{"compound": "InAl3As4", "space_group": "P-43m", "system": "Cd on Al's site, an ordered alloy", "method": "DD-RSH-CAM", "distance from the Cd atom to its nearest neighbour, As (charge 0) [Å]": 2.60, "displacement of the Cd atom from the lattice site (charge 0) [Å]": 0.07}